Calculated properties

crystal	case	theory	remark	C–H interatomic distance, q = 0 [Å]	harmonic ν(C-H) at charge state 0 [cm-1]	anharmonic C-H stretch wavenumber, charge state 0 [cm-1]	harmonic C–²H stretching frequency, charge state 0 [cm-1]	C-D stretch frequency including anharmonicity, defect charge 0 [cm-1]
Si dangling bond with three C back-bonds and added CH3 near the SiO2 interface on the polar faces of 4H-SiC	0.8 Å into the 4H-SiC from interface 1, the Si face, (0001), of 4H-SiC against SiO2	r2SCAN	one site in one model; its depth differs with its charge; this method missed its lab check	1.090	3071	2947	2254	2187